rev-vdW-DF2//r2SCAN+rVV10 run on bare W(110), reaction MoCl5 → MoCl5* (between the inhibitors) at a full inhibitor layer of 1-hexene (bound by BuCHCH2 → C6H11* + ½ H2; 3.4 per nm²), 1.48 nm² cell (remark: not checked against measurements; the inhibitors move aside, over an unknown barrier) finished: reaction energy to the adsorbed products, relative to the separated reactants = -3.25 eV
r2SCAN+rVV10//rev-vdW-DF2 run on decomposition of adsorbed CHCHCCHC to adsorbed CHCCHC and adsorbed CH on the Co(0001) surface (remark: not checked against measurements; its magnetic state may differ from rev-vdW-DF2's) finished: reaction energy E_rxn, non-interacting separate adsorbates = 0.35 eV
r2SCAN+rVV10 run on Ru(0001) whose terrace holds 4.0 Cl atoms per nm², etch step *RuCl2 + *Cl → RuCl3(g) (the Ru is an adatom, and takes Cl from the terrace), A = 1.01 nm² per surface cell (remark: not checked against measurements; other bonds change too; the open-shell product is less sure) finished: overall reaction energy to the desorbed products = 5.99 eV, energy to desorb the gaseous product = 5.60 eV
r2SCAN+rVV10//rev-vdW-DF2 run on loss of one F atom from adsorbed AlFI to the Al/Ir-terminated IrAl(110) surface, leaving AlI* and F* (remark: this method puts whole depositions too far uphill) finished: reaction energy E_rxn, non-interacting separate adsorbates = 1.00 eV
RPBE//rev-vdW-DF2 run on decomposition of adsorbed Ir(CH2CHCH2)(CO)2 to adsorbed Ir(CH2CHCH2)(CO) and adsorbed CO on the Ir(211) surface (remark: this method puts whole depositions too far uphill) finished: reaction energy E_rxn, non-interacting separate adsorbates = -0.87 eV
RPBE//rev-vdW-DF2 run on the reaction cyclo[CH2CH2CH2CH2CH2CH2]* → cyclo[CH2CH2CH2CH2CH2CH]* + H* on Rh(211) (remark: not checked against measurements) finished: reaction energy E_rxn, non-interacting separate adsorbates = -0.05 eV
optB88-vdW//rev-vdW-DF2 run on *CH3CH2OH → *CH2CH2OH + *H over Cu(111) (remark: not checked against measurements) finished: reaction energy E_rxn, non-interacting separate adsorbates = 0.84 eV
r2SCAN+rVV10 run on bare Mo(110) surface, reaction Co(C5H5)(CO)* → Co(C5H5)* + CO* (further dissociation; following CoCp(CO)2 → Co(C5H5)(CO)* + CO*; the grafted Co is bonded to three Mo of the surface), lateral cell area of 1.12 nm² (remark: not checked against measurements) finished: reaction energy (negative = exothermic) = 0.24 eV, ΔEr (product at best site found) = 0.17 eV
rev-vdW-DF2 run on splitting of chemisorbed CH3CHCHC into adsorbed CH2CHCHC and a hydrogen adatom on Al-terminated θ-CuAl2(001) (remark: not checked against measurements) finished: reaction energy E_rxn, non-interacting separate adsorbates = 0.24 eV
rev-vdW-DF2 run on elementary step Al(C2H5)3* + RuCl4* → Al(C2H5)3Cl* + RuCl3* on Al-terminated RuAl(100) (remark: this method puts whole depositions too far uphill; a pose with a barely broken bond is lower; a bond is so stretched that an adsorbate may be little more than its pieces) finished: reaction energy E_rxn, non-interacting separate adsorbates = 0.11 eV
HSE06-D3(BJ)//r2SCAN+rVV10 run on amorphous Si3N4 with 4.3 NH2 and 4.3 NH per nm², etch step (*N)2(*NH)Si(NH2) + HF(g) → (*N)2(*NH)SiF + NH3(g) (HF replacing NH2), at the Si that starts bonded to N at 1.71, N at 1.71, N at 1.81 and N at 1.85 Å, whose 1.71 Å bond breaks, 1.16 nm² cell (remark: not checked against measurements; its edge-sharing tetrahedra may be unusually reactive; one patch of a glass that a learned potential made; one site of one small amorphous model; other bonds change too; the surface is metastable, as it has a lower form) finished: reaction energy from separated reactants to separated products = -0.75 eV, energy change on forming the adsorbed products from the separated reactants = -1.35 eV, E_des of the gaseous product = 0.60 eV
rev-vdW-DF2 run on bond cleavage in Mo(NH)I3* yielding Mo(NH)I2* and I* on the Mo/N-terminated (001) facet of β-phase Mo2N (remark: this method puts whole depositions too far uphill; the program warned about an electronic state) finished: reaction energy E_rxn, non-interacting separate adsorbates = -0.60 eV
rev-vdW-DF2//r2SCAN+rVV10 run on Si(111) with one H on each top Si atom, etch step (*Si)SiF3 + F(g) → *Si• + SiF4(g) (F• breaking the last Si-Si back bond; once the site has reacted with 2 HF), A = 1.15 nm² per surface cell (remark: not checked against measurements; its electronic state is in doubt) finished: reaction energy from the separated reactants to the separated products = -4.69 eV, energy of the adsorbed product state with respect to the separated reactants = -4.94 eV, energy to desorb the gaseous product = 0.25 eV
RPBE//rev-vdW-DF2 run on reaction Ti(Cp)* → Ti* + (Cp)* on Al-terminated Al3Ti(110) (remark: this method puts whole depositions too far uphill) finished: reaction energy E_rxn, non-interacting separate adsorbates = 2.13 eV
rev-vdW-DF2//r2SCAN+rVV10 run on clean monoclinic HfO2(-111) surface, ligand transfer O* + CCl4 → O-CCl3* + Cl*, which hands Cl to a top Hf atom (originally bonded to 6 O), A = 1.31 nm² per surface cell (remark: not checked against measurements; the ligand ends on another atom) finished: energy of the product relative to the separated reactants = -2.81 eV
rev-vdW-DF2 run on reaction CoCp(CO)2* → Co(CO)2* + (Cp)* on Si-terminated CoSi2(111) (remark: this method puts whole depositions too far uphill) finished: reaction energy E_rxn, non-interacting separate adsorbates = -0.91 eV
optB88-vdW//r2SCAN+rVV10 run on a-SiO2 with a surface OH coverage of 4.1 per nm², reaction O-H* + HfCl4 → O-HfCl3* + HCl at a full inhibitor layer of butanoic acid (bound by nPrCOOH + OH* → C4H7O2* + H2O; 3.4 per nm²), less one molecule per cell,, slab cell with a surface area of 1.45 nm² (remark: not checked against measurements; one patch of a glass that a learned potential made; the slab has a lower form) finished: reaction energy to the adsorbed products, relative to the separated reactants = -1.25 eV
RPBE//rev-vdW-DF2 run on bond scission of adsorbed Al(C2H5)3 that gives Al(C2H5)2* and C2H5* on the Al-terminated (110) surface of Al3Ta (remark: this method puts whole depositions too far uphill) finished: reaction energy E_rxn, non-interacting separate adsorbates = -0.22 eV
r2SCAN+rVV10//rev-vdW-DF2 run on reaction SiCl2* → SiCl* + Cl* on Ni/Si-terminated NiSi(111) precovered with 3.5 Cl per nm², lateral cell area: 1.16 nm² (remark: not checked against measurements) finished: reaction energy E_rxn, non-interacting separate adsorbates = -0.71 eV
RPBE//rev-vdW-DF2 run on H loss from adsorbed H2O to give OH* and H* on the Al/Ni termination of NiAl(110) after preadsorption of 10.7 O atoms nm⁻², lateral cell area: 0.94 nm² (remark: not checked against measurements; the surface itself rearranges; an adsorbed state may be short-lived) finished: reaction energy E_rxn, non-interacting separate adsorbates = -0.06 eV
r2SCAN+rVV10 run on pristine anatase TiO2(001), etch step HBr(g) → Br (on 1 Ti) + H (on 1 O) (HBr splitting its H-Br bond, starting over Ti and O), A = 1.28 nm² per surface cell (remark: not checked against measurements) finished: energy of the product relative to the separated reactants = -2.28 eV
HSE06-D3(BJ)//r2SCAN+rVV10 run on 2×1 reconstruction of the clean Si(001) surface, reaction SbH3(g) → SbH2* + H* (dissociative adsorption) at neighbouring atoms of two dimers in one row (bare Ge and bare Ge), lateral cell area of 2.36 nm² (remark: not checked against measurements) finished: E(product) − E(separated reactants) = -2.01 eV
RPBE//rev-vdW-DF2 run on Ti(NH3)I4* dissociation into TiI4* and NH3* on the N/Ti-terminated TiN(100) surface (remark: this method puts whole depositions too far uphill; an adsorbed state has a lower form, perhaps behind a barrier) finished: reaction energy E_rxn, non-interacting separate adsorbates = 1.10 eV
r2SCAN+rVV10 run on amorphous MoO3 with an OH density of 4.1 nm⁻², as a model of native Mo oxide, reaction O-H* + Hf(NMe2)4 → O-Hf(NMe2)3* + HNMe2 (Hf(NMe2)4 = tetrakis(dimethylamido)hafnium) at a full inhibitor layer of acetic acid (bound by AcOH + OH* → C2H3O2* + H2O; 4.1 per nm²), less one molecule per cell,, slab cell with a surface area of 1.46 nm² (remark: not checked against measurements; a structure isn't fully relaxed; one patch of a glass that a learned potential made; the reference layer relaxed to a lower form) finished: reaction energy to the adsorbed products, relative to the separated reactants = -2.95 eV, reaction energy from the separated reactants to the separated products = -1.98 eV
RPBE//rev-vdW-DF2 run on reaction cyclo[CCHCHCHCHCH]* → CHCHCHCHCHC* on Ru/Si-terminated CsCl-type RuSi(110) (remark: not checked against measurements) finished: reaction energy E_rxn, non-interacting separate adsorbates = 1.26 eV
r2SCAN+rVV10//rev-vdW-DF2 run on reaction Mo(CH3C(CH2)(CH3)N)* → Mo* + CH3C(CH2)(CH3)N* on Si-terminated tetragonal MoSi2(112) (remark: this method puts whole depositions too far uphill; the surface itself rearranges) finished: reaction energy E_rxn, non-interacting separate adsorbates = -0.14 eV
r2SCAN+rVV10//rev-vdW-DF2 run on *Al(CH3)2Cl → *Al(CH3)2 + *Cl over Ni(111) (remark: this method puts whole depositions too far uphill; a bond is so stretched that an adsorbate may be little more than its pieces; a pose with a barely broken bond is lower) finished: reaction energy E_rxn, non-interacting separate adsorbates = -0.17 eV